{"formula": "MnCo2Ni2", "sg": "C2/m", "xc": "LDA", "mean density of states in a window of roughly ±0.4 eV centred on EF [states/eV per atom]": 1.748, "DOS spin polarization near EF [%]": 1.42, "maximum site-projected spin moment [Bohr magnetons]": 0.960}